With r²SCAN+rVV10, we obtain for one Cs atom on free-standing graphene with a divacancy whose 4 rim atoms are each terminated by one H (transition-state structure for through-plane migration across the sheet) (remark: the spin state depends on the k-mesh) a Hirshfeld moment of Cs of 0.05 μB and a net spin moment of 1 μB.